InGaZnO4 in a low-density amorphous state at 5.53 g/cm³, In atom (neighbours O at 2.07, 2.11, 2.15, 2.15 and 2.29 Å; H at 2.01 Å; nearest metal Ga at 3.00 Å; 2.01 Å from the defect) at an O vacancy holding one H (charge 0; as H on metal; the missing O was bonded to 2 In, 1 Ga and 1 Zn; nearest metals Zn at 1.6 Å, In at 2.1 Å, In at 2.7 Å, Ga at 3.2 Å and Zn at 3.5 Å); LAK on r2SCAN geometries (remark: not checked against measurements; a learned potential made the glass; the isotropic part lacks core polarization; this form is never the stable one in HSE06); ¹¹⁵In isotropic hyperfine coupling constant 275 MHz; weakest principal hyperfine coupling to the indium-115 nucleus 253 MHz; principal ¹¹⁵In hyperfine coupling constant of intermediate magnitude 255 MHz; ¹¹⁵In HFCC (largest-magnitude principal component) 316 MHz